Relaxed structures from a DFT study of the reaction O-H* + CoCp2 → O-Co(C5H5)* + CpH (first ligand exchange) on hydroxylated monoclinic HfO2(-111), with 2.3 terminal OH and 2.3 bridging OH per nm²

They can include metastable forms and reference structures, such as a clean host or a free molecule. Learned potentials proposed many of the starting structures, and made any amorphous part.

A slab (C10CoH22Hf36O78, net moment 1 μB), relaxed in r2SCAN+rVV10 with the first 45 atoms held:
147
Lattice="11.8704 0 0 -4.9449 11.0328 0 0 0 30" pbc="T T F"
H 5.751 0.775 6.004
H 0.148 4.439 6
H 6.411 8.122 6.001
O 6.536 0.742 6.556
O 0.933 4.409 6.553
O 7.196 8.091 6.554
H 7.313 2.317 6.789
H 1.708 5.995 6.787
H -3.897 9.674 6.787
O 7.827 3.063 7.194
O 2.221 6.74 7.193
O -3.384 10.418 7.194
O 10.59 0.437 7.717
O 4.985 4.115 7.717
O -0.62 7.793 7.717
O 4.18 0.523 7.891
O -1.425 4.201 7.891
O 4.84 7.878 7.891
O 1.743 1.992 8.309
Hf 9.5 2.307 8.263
O 8.008 5.67 8.308
Hf 3.895 5.984 8.263
O 2.403 9.348 8.307
Hf -1.71 9.662 8.263
Hf 6.26 0.164 8.485
O 8.253 0.694 8.528
Hf 3.756 2.563 8.468
Hf 0.655 3.841 8.484
O 2.648 4.372 8.528
Hf -1.849 6.241 8.467
Hf 6.92 7.519 8.484
O -2.957 8.05 8.527
Hf 4.416 9.918 8.467
Hf 0.508 0.409 8.787
Hf 6.774 4.087 8.787
Hf 1.168 7.764 8.787
O 5.817 2.115 9.188
O 0.213 5.793 9.187
O 6.478 9.47 9.187
O -0.555 2.245 9.378
O 5.71 5.923 9.378
O 0.105 9.6 9.378
O 8.502 3.201 9.729
O 2.897 6.879 9.728
O -2.708 10.556 9.728
O 3.699 2.761 10.434
O -1.908 6.443 10.433
O 4.359 10.12 10.435
O 6.612 0.149 10.793
O 1.008 3.824 10.786
O 7.273 7.504 10.787
O 0.205 0.297 10.938
O 6.47 3.975 10.937
O 0.865 7.66 10.941
Hf 5.493 1.975 11.294
Hf -0.113 5.655 11.292
Hf 6.152 9.332 11.295
Hf -0.269 2.275 11.541
Hf 5.997 5.953 11.545
O 4.224 0.413 11.621
O -1.381 4.09 11.615
O 4.887 7.769 11.622
Hf 0.388 9.637 11.58
O 9.623 1.68 11.674
O 4.019 5.36 11.672
Hf 2.904 7.177 11.749
O -1.586 9.034 11.684
Hf 8.51 3.493 11.751
Hf -2.692 10.847 11.755
Hf 8.359 0.118 11.987
Hf 2.756 3.8 11.979
Hf -2.85 7.469 11.982
O 1.771 1.788 12.354
O 8.033 5.466 12.354
O 2.43 9.153 12.357
O 7.232 1.95 12.513
O 1.629 5.636 12.495
O -3.972 9.307 12.509
O 4.56 3.007 12.843
O -1.057 6.679 12.84
O 5.216 10.363 12.845
O -0.283 2.532 13.57
O 5.982 6.2 13.577
O 0.374 9.901 13.615
O 8.804 3.52 13.922
O 3.199 7.196 13.918
O -2.397 10.872 13.946
O 2.42 3.68 14.06
O -3.191 7.322 14.075
O 3.094 11.018 14.085
Hf 1.465 1.679 14.495
Hf 7.736 5.356 14.511
Hf 2.12 9.036 14.507
O -0.006 5.061 14.741
O 6.262 8.742 14.741
O 5.604 1.396 14.817
Hf 7.595 1.923 14.812
Hf 4.498 3.23 14.8
Hf 1.984 5.604 14.796
Hf -1.112 6.883 14.801
Hf -3.609 9.271 14.791
Hf 5.16 10.559 14.806
O 0.25 0.085 15.021
Hf -1.258 3.465 15.031
O 6.517 3.771 15.014
Hf 5.005 7.146 15.031
O 0.903 7.44 15.008
Hf -0.619 10.852 15.138
O 9.68 1.565 15.408
O 4.055 5.25 15.42
O -1.55 8.878 15.387
O 3.255 1.717 15.494
O -2.342 5.338 15.578
O 3.931 9.016 15.568
O 0.418 2.713 16.097
O 6.679 6.387 16.1
O 1.143 10.045 16.101
H 0.943 3.473 16.471
H 7.197 7.143 16.488
H 1.67 10.779 16.5
O 1.708 4.991 16.732
O 7.977 8.662 16.734
O 7.395 1.34 16.765
H 8.25 1.288 17.202
H 2.531 4.927 17.225
H -3.07 8.547 17.215
H -0.92 9.841 17.678
C -1.221 10.877 17.771
H -3.462 10.754 17.888
C 2.384 0.299 18.038
C 4.592 0.902 18.223
H 5.672 0.883 18.222
C 2.434 1.669 18.429
C 3.794 2.043 18.537
H 1.577 2.298 18.613
H 4.174 3.006 18.847
Co 3.379 0.469 19.822
H -1.019 8.864 20.74
H -3.507 9.864 20.999
C -1.277 9.853 21.085
C -2.587 10.389 21.207
H 0.706 10.848 21.325
C -0.37 10.906 21.378
C 2.457 0.704 21.702
C 3.82 1.023 21.805
H 1.627 1.365 21.898
H 4.236 1.975 22.096

A slab (C10CoH22Hf36O78, net moment 1 μB), relaxed in r2SCAN+rVV10 with the first 45 atoms held:
147
Lattice="11.8704 0 0 -4.9449 11.0328 0 0 0 30" pbc="T T F"
H 5.751 0.775 6.004
H 0.148 4.439 6
H 6.411 8.122 6.001
O 6.536 0.742 6.556
O 0.933 4.409 6.553
O 7.196 8.091 6.554
H 7.313 2.317 6.789
H 1.708 5.995 6.787
H -3.897 9.674 6.787
O 7.827 3.063 7.194
O 2.221 6.74 7.193
O -3.384 10.418 7.194
O 10.59 0.437 7.717
O 4.985 4.115 7.717
O -0.62 7.793 7.717
O 4.18 0.523 7.891
O -1.425 4.201 7.891
O 4.84 7.878 7.891
O 1.743 1.992 8.309
Hf 9.5 2.307 8.263
O 8.008 5.67 8.308
Hf 3.895 5.984 8.263
O 2.403 9.348 8.307
Hf -1.71 9.662 8.263
Hf 6.26 0.164 8.485
O 8.253 0.694 8.528
Hf 3.756 2.563 8.468
Hf 0.655 3.841 8.484
O 2.648 4.372 8.528
Hf -1.849 6.241 8.467
Hf 6.92 7.519 8.484
O -2.957 8.05 8.527
Hf 4.416 9.918 8.467
Hf 0.508 0.409 8.787
Hf 6.774 4.087 8.787
Hf 1.168 7.764 8.787
O 5.817 2.115 9.188
O 0.213 5.793 9.187
O 6.478 9.47 9.187
O -0.555 2.245 9.378
O 5.71 5.923 9.378
O 0.105 9.6 9.378
O 8.502 3.201 9.729
O 2.897 6.879 9.728
O -2.708 10.556 9.728
O 3.701 2.765 10.434
O -1.907 6.445 10.433
O 4.361 10.13 10.442
O 6.62 0.148 10.795
O 1.008 3.825 10.782
O 7.27 7.509 10.79
O 0.205 0.299 10.942
O 6.471 3.975 10.939
O 0.866 7.656 10.938
Hf 5.496 1.974 11.297
Hf -0.115 5.653 11.293
Hf 6.14 9.343 11.316
Hf -0.268 2.277 11.546
Hf 5.998 5.957 11.541
Hf 0.396 9.635 11.544
O 4.225 0.414 11.613
O -1.381 4.091 11.613
O 4.881 7.768 11.617
O 9.629 1.681 11.687
O 4.02 5.359 11.673
O -1.586 9.038 11.675
Hf -2.697 10.85 11.749
Hf 8.512 3.495 11.751
Hf 2.904 7.171 11.751
Hf 8.377 0.11 12.014
Hf 2.757 3.796 11.979
Hf -2.851 7.474 11.981
O 8.034 5.475 12.349
O 1.771 1.796 12.352
O 2.431 9.148 12.362
O 7.242 1.948 12.512
O 1.626 5.624 12.5
O -3.974 9.307 12.514
O 4.55 3.008 12.843
O -1.056 6.684 12.845
O 5.206 10.346 12.89
O -0.273 2.551 13.575
O 5.99 6.222 13.571
O 0.377 9.888 13.574
O 8.8 3.544 13.917
O 3.188 7.182 13.908
O -2.399 10.885 13.915
O 2.429 3.661 14.08
O -3.182 7.336 14.08
O 3.082 11.008 14.118
Hf 1.471 1.685 14.501
Hf 7.735 5.363 14.506
Hf 2.125 9.028 14.508
O 5.586 1.395 14.725
O -0.012 5.076 14.745
Hf 7.586 1.939 14.797
Hf 4.491 3.211 14.806
Hf 1.981 5.604 14.798
Hf -1.113 6.891 14.807
O 6.258 8.749 14.795
Hf -3.621 9.286 14.786
Hf 5.138 10.573 14.908
O 0.253 0.101 14.987
Hf -1.265 3.472 15.033
O 6.5 3.781 14.992
Hf 4.998 7.138 15.029
O 0.899 7.449 15.013
Hf -0.598 10.826 15.031
O 9.652 1.599 15.389
O 4.055 5.245 15.414
O -1.546 8.926 15.401
O 3.257 1.665 15.581
O -2.345 5.349 15.578
O 3.895 8.964 15.565
O 0.426 2.725 16.094
O 6.678 6.383 16.105
O 1.077 10.076 16.104
H 0.942 3.483 16.483
H 7.208 7.128 16.489
H 1.588 10.844 16.48
O 7.272 1.374 16.72
O 1.704 5.011 16.734
O -3.853 8.673 16.732
H 2.514 4.956 17.249
H -3.021 8.611 17.21
H 6.042 9.541 17.181
H 8.055 1.315 17.278
C 5.571 10.424 17.601
H 0.399 0.768 17.757
C 11.266 0.519 18.06
H 3.557 9.698 18.263
C 4.336 10.444 18.327
C 10.431 1.322 18.893
C 9.204 0.636 19.069
H 10.705 2.267 19.338
H 6.99 7.895 19.598
H 8.367 0.959 19.67
Co 5.824 10.482 19.734
H -3.313 10.015 20.126
C 6.774 8.689 20.295
C -4.285 9.819 20.555
H 4.694 8.233 20.97
C 5.552 8.888 20.997
C 6.913 10.659 21.515
C 5.667 10.075 21.8
H 0.366 0.555 21.911
H 4.905 10.475 22.45

A slab (C10CoH22Hf36O78, net moment 1 μB), relaxed in r2SCAN+rVV10 with the first 45 atoms held:
147
Lattice="11.8704 0 0 -4.9449 11.0328 0 0 0 30" pbc="T T F"
H 5.751 0.775 6.004
H 0.148 4.439 6
H 6.411 8.122 6.001
O 6.536 0.742 6.556
O 0.933 4.409 6.553
O 7.196 8.091 6.554
H 7.313 2.317 6.789
H 1.708 5.995 6.787
H -3.897 9.674 6.787
O 7.827 3.063 7.194
O 2.221 6.74 7.193
O -3.384 10.418 7.194
O 10.59 0.437 7.717
O 4.985 4.115 7.717
O -0.62 7.793 7.717
O 4.18 0.523 7.891
O -1.425 4.201 7.891
O 4.84 7.878 7.891
O 1.743 1.992 8.309
Hf 9.5 2.307 8.263
O 8.008 5.67 8.308
Hf 3.895 5.984 8.263
O 2.403 9.348 8.307
Hf -1.71 9.662 8.263
Hf 6.26 0.164 8.485
O 8.253 0.694 8.528
Hf 3.756 2.563 8.468
Hf 0.655 3.841 8.484
O 2.648 4.372 8.528
Hf -1.849 6.241 8.467
Hf 6.92 7.519 8.484
O -2.957 8.05 8.527
Hf 4.416 9.918 8.467
Hf 0.508 0.409 8.787
Hf 6.774 4.087 8.787
Hf 1.168 7.764 8.787
O 5.817 2.115 9.188
O 0.213 5.793 9.187
O 6.478 9.47 9.187
O -0.555 2.245 9.378
O 5.71 5.923 9.378
O 0.105 9.6 9.378
O 8.502 3.201 9.729
O 2.897 6.879 9.728
O -2.708 10.556 9.728
O 3.699 2.768 10.436
O -1.906 6.443 10.434
O 4.359 10.122 10.435
O 6.613 0.148 10.787
O 1.009 3.824 10.788
O 7.273 7.504 10.786
O 0.206 0.299 10.939
O 6.47 3.977 10.939
O 0.866 7.655 10.938
Hf 5.49 1.978 11.298
Hf -0.113 5.654 11.297
Hf 6.151 9.332 11.297
Hf -0.267 2.276 11.547
Hf 5.997 5.955 11.547
Hf 0.392 9.632 11.547
O 4.225 0.413 11.619
O -1.379 4.09 11.621
O 4.884 7.769 11.617
O 9.626 1.681 11.676
O 4.022 5.359 11.681
O -1.585 9.037 11.675
Hf 8.512 3.493 11.751
Hf 2.906 7.173 11.752
Hf -2.699 10.849 11.753
Hf 8.361 0.119 11.987
Hf 2.756 3.795 11.99
Hf -2.849 7.475 11.985
O 1.771 1.792 12.358
O 8.038 5.471 12.353
O 2.429 9.15 12.356
O 7.237 1.951 12.502
O 1.634 5.629 12.501
O -3.975 9.306 12.507
O -1.054 6.689 12.844
O 5.212 10.362 12.85
O 4.548 3.003 12.851
O -0.28 2.525 13.579
O 5.993 6.223 13.577
O 0.378 9.889 13.579
O 8.806 3.524 13.922
O 3.197 7.206 13.925
O -2.409 10.875 13.924
O 2.419 3.651 14.089
O -3.177 7.336 14.083
O 3.084 11.016 14.084
Hf 1.47 1.676 14.513
Hf 7.742 5.359 14.502
Hf 2.13 9.039 14.511
O 5.595 1.389 14.742
O -0.012 5.066 14.722
Hf 7.591 1.926 14.81
Hf 4.491 3.204 14.817
Hf 1.987 5.603 14.805
Hf -1.108 6.887 14.808
O 6.256 8.745 14.751
Hf -3.621 9.279 14.808
Hf 5.154 10.567 14.814
O 0.243 0.091 15.015
Hf -1.258 3.467 15.035
O 6.51 3.775 14.992
Hf 5.005 7.141 15.042
O 0.902 7.452 15.002
Hf -0.599 10.821 15.043
O 9.665 1.568 15.406
O 4.062 5.238 15.374
O -1.551 8.921 15.413
O 3.259 1.655 15.575
O -2.339 5.341 15.576
O 3.923 9.022 15.57
O 0.422 2.72 16.103
O 6.696 6.386 16.093
O 1.079 10.066 16.101
H 0.931 3.474 16.502
H 7.212 7.136 16.495
H 1.591 10.813 16.51
O 7.302 1.339 16.73
O 1.679 5.062 16.731
O 7.962 8.677 16.74
H 5.785 4.492 17.224
H 8.071 1.309 17.306
H 2.427 5.101 17.341
H -3.11 8.638 17.274
H 3.133 7.383 17.469
H 3.367 3.361 17.801
C 5.402 4.21 18.192
C 4.143 3.655 18.493
C 3.458 7.252 18.491
H 5.597 7.917 18.479
C 4.742 7.546 19.028
C 6.102 4.411 19.432
Co 4.366 5.543 19.423
H 7.089 4.841 19.522
H 1.655 6.372 19.455
C 2.669 6.733 19.545
C 4.047 3.56 19.924
H 3.186 3.203 20.469
C 5.293 3.942 20.492
C 4.693 7.353 20.45
C 3.425 6.836 20.766
H 5.513 7.505 21.135
H 5.524 3.989 21.545
H 3.082 6.533 21.744

A slab (C10CoH22Hf36O78, net moment 1 μB), relaxed in r2SCAN+rVV10 with the first 45 atoms held:
147
Lattice="11.8704 0 0 -4.9449 11.0328 0 0 0 30" pbc="T T F"
H 5.751 0.775 6.004
H 0.148 4.439 6
H 6.411 8.122 6.001
O 6.536 0.742 6.556
O 0.933 4.409 6.553
O 7.196 8.091 6.554
H 7.313 2.317 6.789
H 1.708 5.995 6.787
H -3.897 9.674 6.787
O 7.827 3.063 7.194
O 2.221 6.74 7.193
O -3.384 10.418 7.194
O 10.59 0.437 7.717
O 4.985 4.115 7.717
O -0.62 7.793 7.717
O 4.18 0.523 7.891
O -1.425 4.201 7.891
O 4.84 7.878 7.891
O 1.743 1.992 8.309
Hf 9.5 2.307 8.263
O 8.008 5.67 8.308
Hf 3.895 5.984 8.263
O 2.403 9.348 8.307
Hf -1.71 9.662 8.263
Hf 6.26 0.164 8.485
O 8.253 0.694 8.528
Hf 3.756 2.563 8.468
Hf 0.655 3.841 8.484
O 2.648 4.372 8.528
Hf -1.849 6.241 8.467
Hf 6.92 7.519 8.484
O -2.957 8.05 8.527
Hf 4.416 9.918 8.467
Hf 0.508 0.409 8.787
Hf 6.774 4.087 8.787
Hf 1.168 7.764 8.787
O 5.817 2.116 9.188
O 0.213 5.793 9.187
O 6.478 9.47 9.187
O -0.556 2.245 9.378
O 5.71 5.923 9.378
O 0.104 9.6 9.378
O 8.502 3.201 9.728
O 2.897 6.879 9.728
O -2.708 10.556 9.728
O 3.698 2.761 10.434
O -1.909 6.442 10.432
O 4.359 10.12 10.435
O 6.612 0.148 10.792
O 1.008 3.823 10.786
O 7.273 7.503 10.787
O 0.206 0.297 10.938
O 6.47 3.975 10.937
O 0.865 7.66 10.941
Hf 5.493 1.975 11.294
Hf -0.113 5.655 11.292
Hf 6.152 9.332 11.294
Hf -0.269 2.274 11.541
Hf 5.997 5.952 11.545
O 4.224 0.413 11.621
O -1.381 4.089 11.615
O 4.887 7.768 11.621
Hf 0.388 9.637 11.58
O 9.623 1.68 11.674
O 4.02 5.36 11.672
Hf 2.904 7.177 11.749
O -1.586 9.034 11.683
Hf 8.511 3.493 11.751
Hf -2.692 10.847 11.755
Hf 8.359 0.118 11.987
Hf 2.757 3.8 11.979
Hf -2.85 7.469 11.982
O 1.771 1.788 12.354
O 8.034 5.466 12.354
O 2.43 9.153 12.356
O 7.232 1.95 12.513
O 1.629 5.636 12.495
O -3.972 9.306 12.509
O 4.56 3.007 12.844
O -1.057 6.679 12.839
O 5.216 10.363 12.844
O -0.283 2.532 13.57
O 5.982 6.199 13.577
O 0.375 9.901 13.615
O 8.804 3.52 13.923
O 3.2 7.196 13.917
O -2.397 10.871 13.945
O 2.42 3.68 14.06
O -3.19 7.322 14.075
O 3.094 11.018 14.085
Hf 1.465 1.678 14.495
Hf 7.736 5.355 14.512
Hf 2.121 9.036 14.506
O -0.006 5.061 14.74
O 6.263 8.742 14.741
O 5.605 1.396 14.82
Hf 7.596 1.923 14.812
Hf 4.498 3.23 14.8
Hf 1.984 5.604 14.796
Hf -1.111 6.882 14.801
Hf -3.609 9.271 14.791
Hf 5.161 10.559 14.805
O 0.25 0.084 15.021
Hf -1.258 3.465 15.031
O 6.517 3.771 15.017
Hf 5.005 7.145 15.032
O 0.903 7.44 15.007
Hf -0.619 10.851 15.137
O 9.681 1.564 15.407
O 4.055 5.249 15.42
O -1.549 8.878 15.387
O 3.254 1.717 15.493
O -2.342 5.337 15.577
O 3.932 9.015 15.568
O 0.419 2.713 16.097
O 6.679 6.387 16.1
O 1.145 10.043 16.099
H 0.943 3.472 16.472
H 7.198 7.143 16.487
H 1.673 10.775 16.5
O 1.708 4.992 16.732
O 7.979 8.657 16.733
O 7.402 1.339 16.765
H 8.26 1.286 17.198
H 2.531 4.929 17.225
H -3.064 8.539 17.209
H -0.884 9.849 17.676
C -1.2 10.88 17.767
H -3.436 10.721 17.922
C 2.403 0.281 18.052
C 4.603 0.923 18.196
H 5.683 0.925 18.174
C 2.436 1.654 18.435
C 3.791 2.053 18.514
H 1.572 2.269 18.633
H 4.159 3.026 18.806
Co 3.431 0.473 19.817
H -0.709 8.934 20.737
H -3.285 9.677 20.991
C -1.067 9.891 21.082
C -2.422 10.29 21.199
H 5.751 0.048 21.324
C 4.674 0 21.375
C 2.486 0.615 21.682
C 3.811 1.066 21.804
H 1.594 1.19 21.873
H 4.128 2.054 22.099

A slab (H12Hf36O78), relaxed in r2SCAN+rVV10 with the first 45 atoms held:
126
Lattice="11.8704 0 0 -4.9449 11.0328 0 0 0 30" pbc="T T F"
H 5.751 0.775 6.004
H 0.148 4.439 6
H 6.411 8.122 6.001
O 6.536 0.742 6.556
O 0.933 4.409 6.553
O 7.196 8.091 6.554
H 7.313 2.317 6.789
H 1.708 5.995 6.787
H -3.897 9.674 6.787
O 7.827 3.063 7.194
O 2.221 6.74 7.193
O -3.384 10.418 7.194
O 10.59 0.437 7.717
O 4.985 4.115 7.717
O -0.62 7.793 7.717
O 4.18 0.523 7.891
O -1.425 4.201 7.891
O 4.84 7.878 7.891
O 1.743 1.992 8.309
Hf 9.5 2.307 8.263
O 8.008 5.67 8.308
Hf 3.895 5.984 8.263
O 2.403 9.348 8.307
Hf -1.71 9.662 8.263
Hf 6.26 0.164 8.485
O 8.253 0.694 8.528
Hf 3.756 2.563 8.468
Hf 0.655 3.841 8.484
O 2.648 4.372 8.528
Hf -1.849 6.241 8.467
Hf 6.92 7.519 8.484
O -2.957 8.05 8.527
Hf 4.416 9.918 8.467
Hf 0.508 0.409 8.787
Hf 6.774 4.087 8.787
Hf 1.168 7.764 8.787
O 5.817 2.116 9.188
O 0.213 5.793 9.187
O 6.478 9.47 9.187
O -0.556 2.245 9.378
O 5.71 5.923 9.378
O 0.104 9.6 9.378
O 8.502 3.201 9.728
O 2.897 6.879 9.728
O -2.708 10.556 9.728
O 3.695 2.76 10.43
O -1.903 6.432 10.429
O 4.368 10.136 10.441
O 6.616 0.14 10.803
O 1.004 3.828 10.779
O 7.277 7.533 10.788
O 0.206 0.292 10.942
O 6.459 3.97 10.938
O 0.862 7.659 10.943
Hf 5.5 1.981 11.292
Hf -0.105 5.648 11.293
Hf 6.134 9.338 11.285
Hf -0.277 2.277 11.543
Hf 6.004 5.96 11.542
O 4.231 0.409 11.604
O -1.383 4.088 11.616
O 4.876 7.775 11.567
Hf 0.382 9.625 11.586
O 9.628 1.666 11.694
O 4.031 5.364 11.697
O -1.608 9.036 11.686
Hf -2.674 10.878 11.73
Hf 8.503 3.504 11.776
Hf 2.91 7.181 11.764
Hf 8.358 0.114 12.003
Hf 2.757 3.806 11.97
Hf -2.844 7.429 11.964
O 1.763 1.806 12.337
O 8.019 5.471 12.327
O 2.423 9.158 12.363
O 7.23 1.943 12.509
O 1.63 5.634 12.49
O -3.975 9.325 12.541
O 4.534 2.989 12.835
O -1.055 6.674 12.841
O 5.226 10.3 12.898
O 6.009 6.347 13.549
O -0.288 2.531 13.575
O 0.325 9.824 13.633
O 8.806 3.496 13.932
O 3.183 7.205 13.933
O -2.355 10.927 13.902
O 2.41 3.681 14.053
O -3.183 7.331 14.051
O 3.084 11.013 14.091
Hf 1.47 1.724 14.492
Hf 2.138 9.019 14.514
Hf 7.666 5.414 14.613
Hf -3.595 9.32 14.59
O -0.02 5.067 14.717
O 5.565 1.373 14.77
Hf 7.585 1.919 14.805
Hf 4.481 3.233 14.794
Hf 1.981 5.624 14.79
Hf -1.132 6.869 14.808
O 6.484 3.738 14.935
Hf 5.167 10.576 14.859
O 0.299 0.112 15.018
Hf -1.276 3.475 15.03
O 0.868 7.45 15.033
Hf 5.091 7.111 15.128
O 6.38 8.814 15.066
Hf -0.605 10.852 15.14
O 9.673 1.55 15.432
O 4.04 5.236 15.388
O -1.761 8.904 15.499
O 3.225 1.742 15.588
O -2.336 5.339 15.579
O 3.949 9.024 15.566
O 6.633 6.286 16.038
O 0.418 2.73 16.097
O 1.127 10.029 16.094
H 0.928 3.494 16.48
H 1.611 10.764 16.542
O 7.305 1.374 16.745
O 1.693 5.024 16.722
H 8.101 1.353 17.281
H 2.491 4.973 17.253
O -1.154 10.951 17.357
H 3.118 0.604 17.468
H -1.474 10.113 17.711

A slab (C5CoH16Hf36O78, net moment 1 μB), relaxed in r2SCAN+rVV10 with the first 45 atoms held:
136
Lattice="11.8704 0 0 -4.9449 11.0328 0 0 0 30" pbc="T T F"
H 5.751 0.775 6.004
H 0.148 4.439 6
H 6.411 8.122 6.001
O 6.536 0.742 6.556
O 0.933 4.409 6.553
O 7.196 8.091 6.554
H 7.313 2.317 6.789
H 1.708 5.995 6.787
H -3.897 9.674 6.787
O 7.827 3.063 7.194
O 2.221 6.74 7.193
O -3.384 10.418 7.194
O 10.59 0.437 7.717
O 4.985 4.115 7.717
O -0.62 7.793 7.717
O 4.18 0.523 7.891
O -1.425 4.201 7.891
O 4.84 7.878 7.891
O 1.743 1.992 8.309
Hf 9.5 2.307 8.263
O 8.008 5.67 8.308
Hf 3.895 5.984 8.263
O 2.403 9.348 8.307
Hf -1.71 9.662 8.263
Hf 6.26 0.164 8.485
O 8.253 0.694 8.528
Hf 3.756 2.563 8.468
Hf 0.655 3.841 8.484
O 2.648 4.372 8.528
Hf -1.849 6.241 8.467
Hf 6.92 7.519 8.484
O -2.957 8.05 8.527
Hf 4.416 9.918 8.467
Hf 0.508 0.409 8.787
Hf 6.774 4.087 8.787
Hf 1.168 7.764 8.787
O 5.817 2.115 9.188
O 0.213 5.793 9.187
O 6.478 9.47 9.187
O -0.555 2.245 9.378
O 5.71 5.923 9.378
O 0.105 9.6 9.378
O 8.502 3.201 9.729
O 2.897 6.879 9.728
O -2.708 10.556 9.728
O 3.697 2.765 10.435
O -1.905 6.448 10.439
O 4.357 10.118 10.433
O 6.611 0.146 10.784
O 1.007 3.827 10.79
O 7.276 7.497 10.791
O 0.206 0.3 10.938
O 6.471 3.979 10.938
O 0.867 7.655 10.941
Hf 5.489 1.977 11.294
Hf -0.122 5.661 11.308
Hf 6.155 9.328 11.294
Hf -0.266 2.276 11.542
Hf 6 5.957 11.545
O 4.226 0.414 11.626
O -1.381 4.089 11.618
O 4.885 7.769 11.619
Hf 0.392 9.631 11.551
O 9.625 1.681 11.672
Hf 8.511 3.496 11.749
O 4.018 5.361 11.674
O -1.579 9.035 11.684
Hf 2.906 7.173 11.75
Hf -2.698 10.845 11.754
Hf 8.361 0.119 11.978
Hf 2.754 3.798 11.982
Hf -2.836 7.469 12.008
O 1.774 1.791 12.358
O 8.035 5.471 12.364
O 2.426 9.15 12.361
O 7.233 1.949 12.498
O 1.632 5.63 12.512
O -3.97 9.302 12.487
O 4.553 3.017 12.844
O 5.207 10.366 12.84
O -1.053 6.669 12.872
O -0.274 2.531 13.574
O 5.981 6.212 13.579
O 0.373 9.891 13.587
O 8.799 3.503 13.904
O 3.202 7.204 13.922
O -2.401 10.884 13.938
O 2.427 3.661 14.082
O -3.16 7.332 14.107
O 3.084 11.02 14.079
Hf 1.473 1.678 14.51
Hf 7.736 5.358 14.508
Hf 2.123 9.036 14.509
O 5.6 1.412 14.723
O 6.232 8.755 14.716
Hf 7.594 1.935 14.79
Hf 4.495 3.23 14.805
O 0 5.057 14.777
Hf 1.994 5.606 14.8
Hf -3.658 9.289 14.818
Hf 5.139 10.57 14.802
Hf -1.107 6.837 14.881
O 0.222 0.106 15
Hf -1.265 3.442 15.036
O 6.509 3.781 15.011
Hf 5.008 7.149 15.039
O 0.913 7.444 15.024
Hf -0.584 10.872 15.039
O 9.656 1.567 15.416
O 4.062 5.252 15.411
O -1.498 8.952 15.43
O 3.272 1.686 15.576
O -2.354 5.262 15.563
O 3.914 9.023 15.58
O 0.42 2.7 16.102
O 6.705 6.423 16.098
O 1.099 10.107 16.091
H 0.94 3.446 16.499
H 7.241 7.176 16.473
H 1.619 10.864 16.482
O 7.296 1.351 16.725
O 1.724 4.998 16.733
O -3.74 8.679 16.667
Co -2.017 8.342 17.185
H 8.086 1.308 17.271
H 2.516 4.957 17.274
H -0.197 6.042 17.385
H 0.736 8.514 17.831
C -0.748 6.84 17.871
C -0.197 8.124 18.206
H 9.132 5.956 18.371
C -2.035 6.769 18.473
C -1.11 8.817 19.032
C -2.265 7.996 19.173
H -0.983 9.814 19.423
H -3.18 8.265 19.677
